Simulation summary

crystal  case  method  remark  average inter-octahedral bond angle at the shared anions [degrees]  maximum deviation of the cell angles from 90° [degrees]
perovskite SrTiO3 with 1 Ca for Sr and 1 Zr for Ti in 8 formula units  one quasi-random cell, stress-free, space group P1, pseudocubic axes a ≤ b ≤ c  r2SCAN+rVV10  not checked against measurements; the perovskite cell's tilts and polarity may come from its cation order  166.0  0.1